DFT results

When the point defect Sb_As in Al4P3As [P3m1] (on 1 of 4 sublattice sites) is calculated with GGA-PBEsol, the substitution energy E_sub is 1.14 eV. When the (11-20) surface of GaSiO3 [P-31m] (9.4 Å film) is calculated with WC (remark: doubtful: it includes the strain energy of another functional's geometry), the surface energy per unit area is 1.30 J m-2. We ran r²SCAN+SOC on La substituting for Sr in Sr2Zn4AlSn3 [P-4m2] (1 in 8) (remark: doubtful: it includes the strain energy of another functional's geometry) and found that its substitution energy E_sub is -0.42 eV. We ran HSE06 hybrid DFT on the neutral point defect Ge_Te in a sheet of GeTe (germanium telluride) (36-site supercell) and found that its computed width of the largest electronic gap close to EF is 0.573 eV and its computed HOMO-LUMO gap is 0.132 eV. When the point defect Ga_Al in AgZn2AlSe4 (silver zinc aluminum selenide) [I-42m] (on 1 of 5 sublattice sites) is calculated with r2SCAN meta-GGA, the substitution energy E_sub is 0.79 eV. We ran vdW-DF3-opt1 on the Rb2PdF3Cl (110) surface [Amm2] (slab thickness = 5.3 Å) and found that its ionization potential (IP) is 5.01 eV. We ran HSE12s on the (100) surface of YZnRhGe2 [I-4m2] (8.0 Å film) (remark: doubtful) and found that its E_vac − EF is 3.68 eV. When the (100) surface of In5P2As3 [I-4m2] (8.5 Å film) is calculated with HSE06 hybrid DFT, the ionization potential (IP) is 5.39 eV. We ran HSE06+D3 on Be3Se2S [C2/m] and found that its mean bond length at the Se site for 4-fold coordination is 2.234 Å and its mean bond length at the S site for 4-fold coordination is 2.101 Å. We ran r²SCANh on Ca4GeTe3S2 [P1] (remark: doubtful: it includes the strain energy of another functional's geometry) and found that its energy relative to the composition-weighted average of Ca4GeS5 and Ca4GeTe5 in their I4 forms is 57.06 meV per atom. We ran HSE06+D3(BJ) on Nb2MoVS8 (niobium molybdenum vanadium sulfide) [Imm2] and found that its mean density of states in a window of roughly ±0.4 eV centred on EF is 0.435 states/eV per atom. When the neutral point defect Pd_Mg (14-fold site) in intermetallic Mg3Pd4Al [I4/mmm] (32-site supercell) is calculated with r2SCAN meta-GGA, the mean density of states in a window of roughly ±0.4 eV centred on EF is 0.359 states/eV per atom. We ran r2SCAN meta-GGA on the neutral point defect H_i in intermetallic Pt5AlSn [P4/mmm] (28-site supercell) and found that its maximum atomic displacement in the host lattice is 0.208 Å. We ran r2SCAN meta-GGA on a (101) slab of Nb4NiAs (niobium nickel arsenide) [P4/mcc] (slab thickness = 7.8 Å) and found that its surface energy per unit area is 2.12 J m-2. We ran HSE06 hybrid DFT on a (11-20)-oriented film of Mg2PbS3 (magnesium lead sulfide) (approximately 8 Å thick, indexed in the ordered unit cell, with Hg on the outermost Pb sites) and found that its ionization potential (IP) is 6.41 eV. We ran WC on a (110) slab of YCuP (yttrium copper phosphide) [I4_1md] (slab thickness = 6.9 Å) and found that its E_vac − EF is 3.41 eV. When Ga5Al3Sb8 (gallium aluminum antimonide) [Cmm2] is calculated with AM05, the computed width of the largest electronic gap close to EF is 0.411 eV and the computed HOMO-LUMO gap is 0.411 eV. We ran r2SCAN meta-GGA on the neutral point defect V_Ti (next to 3 C, 1 N and 2 O) in Ti8C4NO3 [R-3m] (32-site supercell) and found that its average nearest-neighbor outward relaxation at the defect site is 0.085 Å and its maximum atomic displacement in the host lattice is 0.110 Å. We ran HISS on the intermetallic FeCo5Ga6 (001) surface [Immm] (slab thickness = 12.0 Å) and found that its E_vac − EF is 4.73 eV. We ran GGA-PBEsol on the In2AlN2P (010) surface [Imm2] (slab thickness = 7.5 Å) and found that its mean nearest-neighbor separation is 2.206 Å, its separation of the film's two opposite outermost atomic planes is 5.409 Å and its separation of the closest pair of atoms is 1.925 Å. When Sc substituting for Hf in HfRhCuAl [F-43m] (1 in 8) is calculated with r2SCAN meta-GGA, the unit-cell parameter a is 6.225 Å, the mean distance between the dopant and its 8 nearest neighbours is 2.712 Å and the change in average atomic volume is -0.066 %. When a 2D sheet of GeS (germanium monosulfide) [P3m1] (3 ML) is calculated with DFT-LDA, the energy of cleavage is 0.31 J m-2. We ran r2SCAN meta-GGA on the (11-20) surface of Ga4AlP5 [R3m] (3.8 Å film) and found that its mean nearest-neighbor separation is 2.278 Å, its separation of the film's two opposite outermost atomic planes is 2.310 Å and its separation of the closest pair of atoms is 2.275 Å. When La2Ag2SiSn [P3m1] is calculated with GGA-PBEsol, the mean density of states in a window of roughly ±0.4 eV centred on EF is 0.299 states/eV per atom.